1. alpha-Al2O3 (R-3c), point defect Li_Al, charge -1, spin 1/2, about C1 symmetry, nucleus: O with 3 Al at 1.79 to 1.90 Å and 1 Li at 1.90 Å, 2.95 Å from the atom with the most spin: r²SCAN on HSE06 geometries (remark: in a test radical the isotropic part was over 25% off the all-electron value) isotropic ¹⁷O hyperfine coupling a -4.15 MHz, axial ¹⁷O hyperfine coupling b (A∥ = a + 2b) -5.34 MHz
2. m-HfO2, Mg_Hf-Nb_Hf pair, charge 0, spin 1/2, about C1 symmetry, nucleus: O with 3 Hf at 2.03 to 2.16 Å, 2.88 Å from the atom with the most spin: PBEsol on HSE06 geometries (remark: this charge is never the stable one) isotropic ¹⁷O hyperfine coupling a -3.05 MHz, axial ¹⁷O hyperfine coupling b (A∥ = a + 2b) -7.76 MHz, quadrupole coupling eQVzz/h of ¹⁷O -0.92 MHz, net spin on the atom (in its Voronoi cell) 0.048 electrons
3. hexagonal La2O3 (P-3m1), Sn on La's site, charge 0, spin 1/2, about C3v symmetry, nucleus: O with 4 La at 2.36 to 2.47 Å, 3.95 Å from the atom with the most spin: r²SCAN on HSE06 geometries (remark: this charge is never the stable one; in a test radical the isotropic part was over 25% off the all-electron value) isotropic ¹⁷O hyperfine coupling a -3.74 MHz, axial ¹⁷O hyperfine coupling b (A∥ = a + 2b) -1.98 MHz
4. β-Ga2O3, Li_Ga-S_O pair, charge +1, spin 1/2, on the Ga site with 4 O at a mean 1.84 Å and the O site with 3 Ga at a mean 1.91 Å, about C1 symmetry, nucleus: O with 3 Ga at 1.84 to 1.90 Å, 3.22 Å from the atom with the most spin: PBEsol on HSE06 geometries (remark: this charge is never the stable one) isotropic ¹⁷O hyperfine coupling a -8.71 MHz, axial ¹⁷O hyperfine coupling b (A∥ = a + 2b) -3.51 MHz, quadrupole coupling eQVzz/h of ¹⁷O 7.14 MHz, net spin on the atom (in its Voronoi cell) 0.025 electrons
5. cubic Y2O3 (Ia-3), H_i-O_i pair, charge 0, spin 1/2, about C1 symmetry, nucleus: O with 4 Y at 2.25 to 2.30 Å, 2.77 Å from the atom with the most spin: PBEsol on HSE06 geometries (remark: this charge is never the stable one) isotropic ¹⁷O hyperfine coupling a -5.29 MHz, axial ¹⁷O hyperfine coupling b (A∥ = a + 2b) -7.80 MHz, quadrupole coupling eQVzz/h of ¹⁷O -0.87 MHz, net spin on the atom (in its Voronoi cell) 0.049 electrons
6. ZrHfO4 (Pc), C_O-Sc_Hf pair, polar orthorhombic phase, Hf and Zr in alternate (001) planes, charge 0, spin 1/2, on the O site with 2 Hf and 1 Zr at a mean 2.11 Å, about C1 symmetry, nucleus: O with 2 Zr at 2.12 to 2.25 Å, 1 Sc at 2.14 Å and 1 Hf at 2.21 Å, 2.75 Å from the atom with the most spin: DD-PBE0 on HSE06 geometries (remark: this charge is never the stable one) isotropic ¹⁷O hyperfine coupling a -14.2 MHz, axial ¹⁷O hyperfine coupling b (A∥ = a + 2b) -4.86 MHz, quadrupole coupling eQVzz/h of ¹⁷O -1.13 MHz, net spin on the atom (in its Voronoi cell) 0.033 electrons
7. monoclinic ZrO2 (P2_1/c), Al_Zr-Al_Zr pair, charge -1, spin 1/2, about C1 symmetry, nucleus: O with 1 Al at 1.96 Å and 2 Zr at 2.02 to 2.04 Å, 2.54 Å from the atom with the most spin: hybrid DFT (HSE06) (remark: this charge is never the stable one) isotropic ¹⁷O hyperfine coupling a -6.33 MHz, axial ¹⁷O hyperfine coupling b (A∥ = a + 2b) -5.85 MHz, quadrupole coupling eQVzz/h of ¹⁷O -0.72 MHz, field-gradient asymmetry η 0.41, net spin on the atom (in its Voronoi cell) 0.031 electrons, net s spin on the atom (in its PAW sphere) 0.001 electrons
8. MgO, B_Mg-Na_Mg pair, charge +1, spin 1/2, about C1 symmetry, nucleus: O with 5 Mg at 2.02 to 2.06 Å, 3.14 Å from the atom with the most spin: r²SCAN on HSE06 geometries (remark: in a test radical the isotropic part was over 25% off the all-electron value) isotropic ¹⁷O hyperfine coupling a -5.60 MHz, axial ¹⁷O hyperfine coupling b (A∥ = a + 2b) -7.14 MHz
9. hafnon (HfSiO4), Si_Hf-V_Hf pair, charge 0, spin 1, about C1 symmetry, nucleus: O with 1 Si at 1.70 Å and 1 Hf at 2.38 Å, 3.08 Å from the atom with the most spin: PBEsol on HSE06 geometries isotropic ¹⁷O hyperfine coupling a -9.67 MHz, axial ¹⁷O hyperfine coupling b (A∥ = a + 2b) -44.5 MHz, quadrupole coupling eQVzz/h of ¹⁷O -9.11 MHz, net spin on the atom (in its Voronoi cell) 0.628 electrons
10. rutile (TiO2), Al_Ti-Mg_Ti pair, charge 0, spin 1/2, about C1 symmetry, nucleus: O with 3 Ti at 1.92 to 2.03 Å, 2.98 Å from the atom with the most spin: hybrid DFT (HSE06) (remark: a lower, rearranged state exists) isotropic ¹⁷O hyperfine coupling a -4.02 MHz, axial ¹⁷O hyperfine coupling b (A∥ = a + 2b) -5.00 MHz, quadrupole coupling eQVzz/h of ¹⁷O 1.87 MHz, field-gradient asymmetry η 0.65, net spin on the atom (in its Voronoi cell) 0.027 electrons, net s spin on the atom (in its PAW sphere) 0.001 electrons
11. InGaZnO4 (P2/m), Li on Zn's site next to W on In's site, Ga and Zn ordered in rows, charge 0, spin 1, on the In site with 6 O at a mean 2.19 Å, about C1 symmetry, nucleus: O with 1 W at 1.98 Å, 1 Li at 2.05 Å and 2 In at 2.17 to 2.21 Å, 1.98 Å from the atom with the most spin: DD-PBE0 on HSE06 geometries (remark: sensitive to the k-mesh) isotropic ¹⁷O hyperfine coupling a -2.20 MHz, axial ¹⁷O hyperfine coupling b (A∥ = a + 2b) -3.75 MHz, quadrupole coupling eQVzz/h of ¹⁷O 2.49 MHz, net spin on the atom (in its Voronoi cell) 0.054 electrons
12. c-In2O3, Al_In-N_O pair, charge 0, spin 1/2, on the In site with 6 O at a mean 2.18 Å, about C1 symmetry, nucleus: O with 4 In at 2.16 to 2.24 Å, 2.97 Å from the atom with the most spin: hybrid DFT (HSE06) isotropic ¹⁷O hyperfine coupling a -3.94 MHz, axial ¹⁷O hyperfine coupling b (A∥ = a + 2b) -4.56 MHz, quadrupole coupling eQVzz/h of ¹⁷O 2.11 MHz, field-gradient asymmetry η 0.60, net spin on the atom (in its Voronoi cell) 0.023 electrons, net s spin on the atom (in its PAW sphere) 0.001 electrons
13. ZrSiO4 (I4_1/amd), F_O-F_O pair, charge +1, spin 1/2, about C2 symmetry, nucleus: O with 1 Si at 1.63 Å and 2 Zr at 2.14 to 2.25 Å, 4.28 Å from the atom with the most spin, mean of 2 alike: DD-PBE0 on HSE06 geometries (remark: this charge is never the stable one) isotropic ¹⁷O hyperfine coupling a -1.02 MHz, axial ¹⁷O hyperfine coupling b (A∥ = a + 2b) -0.15 MHz, quadrupole coupling eQVzz/h of ¹⁷O -2.74 MHz, net spin on the atom (in its Voronoi cell) 0.001 electrons
14. hexagonal GeO2, point defect Al_Ge, charge +1, spin 1, about C2 symmetry, nucleus: O with 1 Al at 1.84 Å and 1 Ge at 1.86 Å, with the most spin, mean of 2 alike: hybrid DFT (HSE06) isotropic ¹⁷O hyperfine coupling a -25.1 MHz, axial ¹⁷O hyperfine coupling b (A∥ = a + 2b) -64.3 MHz, quadrupole coupling eQVzz/h of ¹⁷O -13.5 MHz, field-gradient asymmetry η 0.67, net spin on the atom (in its Voronoi cell) 0.868 electrons, net s spin on the atom (in its PAW sphere) 0.013 electrons
15. α-quartz SiO2 (P3221), Ge on Si's site next to interstitial Na, charge 0, spin 1/2, about C1 symmetry, nucleus: O with 1 Si at 1.60 Å, 1 Ge at 1.91 Å and 1 Na at 2.41 Å, 1.91 Å from the atom with the most spin: hybrid DFT (HSE06) (remark: this charge is never the stable one) isotropic ¹⁷O hyperfine coupling a -125 MHz, axial ¹⁷O hyperfine coupling b (A∥ = a + 2b) -28.4 MHz, quadrupole coupling eQVzz/h of ¹⁷O 4.16 MHz, field-gradient asymmetry η 0.89, net spin on the atom (in its Voronoi cell) 0.175 electrons, net s spin on the atom (in its PAW sphere) 0.015 electrons
16. ZnO, point defect Ni_Zn, charge 0, spin 1, about Cs symmetry, nucleus: O with 4 Zn at 1.97 to 1.98 Å, 3.18 Å from the atom with the most spin: DD-PBE0 on HSE06 geometries (remark: rough, as it's sensitive to the k-mesh) isotropic ¹⁷O hyperfine coupling a -0.19 MHz, axial ¹⁷O hyperfine coupling b (A∥ = a + 2b) -0.42 MHz